Calculated properties

Al₂₄Ti₇Sc (P4/mmm)
functional: r2SCAN meta-GGA
K_0: 112 GPa

ZrY₂O₅ (Pnma)
functional: r2SCAN meta-GGA
K_0: 126 GPa

Sc₂PCl₂ (P3̄m1)
functional: r2SCAN meta-GGA
K_0: 27 GPa

Gd(CN2)F (Cmcm)
functional: r2SCAN meta-GGA
K_0: 87 GPa

niobium tetrafluoride (NbF₄) (I4/mmm)
functional: r2SCAN meta-GGA
K_0: 50 GPa

Ir₅Sc₆Li (Immm)
functional: r2SCAN meta-GGA
K_0: 149 GPa

Ti₂SiC (P6₃/mmc)
functional: r2SCAN+rVV10
K_0: 178 GPa

Nb₃B₄ (Immm)
functional: GGA-PBEsol
K_0: 289 GPa